Simulation summary

crystal & space group & case & method & remark & result \\
\hline
SiHI2 adsorbed on the CO-precovered (3.4 nm⁻²), Co/Si-terminated CoSi(100) surface & - & 1.17 nm² cell & r2SCAN+rVV10//rev-vdW-DF2 & the same calculation in rev-vdW-DF2 missed its lab check on clean surfaces; the slab's lower magnetic state isn't used & formation energy w.r.t. HI(g) + SiH4(g) + H2(g) -3.77 eV; change in E_ads with respect to the pristine surface (positive = less strongly bound) 0.36 eV \\
TiSi & Pnma & S diffusing interstitially & RPBE on rescaled r2SCAN geometries & not checked against measurements & diffusion barrier along [010] without ZPE correction 1.42 eV; diffusion barrier along [010] with r2SCAN zero-point correction 1.41 eV \\